Simulation summary

the Bethe-Salpeter equation (on r2SCAN's bands) run on InF₃·3H₂O in No. 7 finished: BSE binding energy of the lowest singlet exciton = 1.376 eV, first bright exciton energy above S_1 = 0.000 meV, energy spacing from the lowest singlet exciton (S_1) to the first nondark one = 0.000 meV, total oscillator strength density of the lowest-lying bright exciton = 0.14 per nm³, first bright exciton's oscillator strength in its most strongly absorbed polarisation = 0.4 per nm³, exciton singlet–triplet splitting = 387.5 meV
the Bethe-Salpeter equation (on r2SCAN's bands) run on Li₅NCl₂ in No. 119 finished: BSE binding energy of the lowest singlet exciton = 0.775 eV, exciton singlet–triplet splitting = 209.8 meV